Simulation summary

formula & symmetry & case & functional & remark & E$_{surf}$ [J m⁻²] \\
\hline
AgCu(11$\bar{2}$0) surface & R$\bar{3}$m, #166 & 8.3 Å film & HSE & doubtful: it includes the strain energy of another functional's geometry & 1.01 \\